Al₇GeSc₃Zn [I4/mmm, tetragonal] by phonons alone in r2SCAN, at 300 K -> r2SCAN electron mean free path at 300 K 11.1 nm
AgO₃Sr₂ [Immm, orthorhombic] by phonons alone in r2SCAN, at 300 K -> r2SCAN electron mean free path at 300 K 11.5 nm
CN₂Ti₃ [C2/m, monoclinic] by phonons alone in r2SCAN, at 300 K -> r2SCAN electron mean free path at 300 K 6.3 nm